DFT results

crystal, symmetry, system, method, remark, DOS near E_F (about ±0.2 eV) [states/eV per atom]
cubic ZrSi₇, Fm-3m, same cell size and shape as ZrAl₇, HSEsol, doubtful, 0.397
trigonal Pd₂LaBaP₂, P-3m1, at p = 1.5 GPa, DFT-r2SCAN, -, 0.246
orthorhombic PtTe₅, Cmmm, -, LDA (VWN), -, 0.299
rhombohedral Al₃B₂P₃Sb₂, R3m, same cell size and shape as Al₃B₂P₃As₂, DFT-PBEsol, -, 0.174